compound	method	remark	energy of the substitutional Co above the most stable state of Co there [eV]	energy of the pair of substitutional Co and a vacancy on Rh sites above the most stable state of Co there [eV]	energy of the Co interstitial or interstitialcy above the most stable state of Co there [eV]
grain boundary diffusion of Co along the Σ5 (310)[001] symmetric tilt grain boundary in fcc Rh	RPBE	the same calculation in r2SCAN missed its lab check	0.00	1.22	0.46